When rhombohedral KNaBi₂O₆ (potassium sodium bismuth oxide) (R3, #146) is calculated with r2SCAN, the calculated minimum direct energy gap is 1.573 eV.

We ran PBEsol on orthorhombic Ba₂TiSnO₆ (barium titanium tin oxide) (Pmm2, #25) and found that its calculated minimum direct energy gap is 2.149 eV.

We ran GW (G₀W₀@LDA) on wurtzite GeSi (pressure: 4 GPa) and found that its calculated minimum direct energy gap is 1.107 eV.

We ran HSE06@PBE on hexagonal CsInO₂ (cesium indium oxide) (P6₃/mmc, #194) and found that its calculated minimum direct energy gap is 3.592 eV.